formula; symmetry; system; theory; remark; result
BiAt₃; R3̄, rhombohedral; -; rev-vdW-DF2; doubtful; hole mass (harmonic mean over directions) 1.233 m_e
AlB₄N₅; I4̄, tetragonal; -1.5% strain applied along the [001] axis; HSE06; -; "lattice constant a 5.944 Å; lattice constant c 3.722 Å; density 3.542 g/cm³; mean distance to the nearest neighbour 1.589 Å; shortest distance from N to its first shell of neighbours 1.560 Å; longest distance from N to its first shell of neighbours 1.608 Å"